Simulation summary

Lu<sub>5</sub>BiS<sub>4</sub> [Immm] was studied in DFT-HSE06, where its theoretical band gap equals 0.00 eV.

Li4CdN2 [C2/m] (-2.4% biaxial strain in the (0001) plane) was studied in r²SCAN+D4 (remark: doubtful), where its electron effective mass m* equals 0.61 mₑ.

Within HSE12s, Cd<sub>2</sub>Be<sub>3</sub>O<sub>5</sub> [I-4m2] is found to have a theoretical lowest direct bandgap of 3.091 eV.

carbonyl sulphide (COS) [R3m] (-1% biaxial strain in the (10-10) plane) was studied in rev-vdW-DF2, where its average in-plane stress (tensile positive) equals -0.254 GPa.

VTiSi<sub>4</sub> [F222] (-3% biaxial strain in the (001) plane) was studied in MACE-MPA-0 (machine-learned potential), where its E<sub>strain</sub> equals 27.40 meV per atom and its average in-plane stress (tensile positive) equals -11.99 GPa.

Within DFT-r2SCAN, K<sub>2</sub>V<sub>6</sub>O<sub>13</sub> [C2/m] is found to have a magnetization M of 0.29 μB per atom.

LaPdZn [Pnma] (+2% uniaxial strain along [001]) was studied in BEEF-vdW, where its N(E) within ~0.4 eV of E<sub>F</sub> equals 0.668 states/eV per atom.

As<sub>2</sub>S<sub>2</sub>Se [R3m] (+0.5% biaxial strain in the (0001) plane) was studied in r²SCAN+D3(BJ), where its theoretical band gap equals 0.82 eV. Measurements on unstrained As2S2Se (amorphous) find an optical gap of 1.79 eV (298 K, photon energy where absorption coefficient is about 8 cm-1, optical transmission).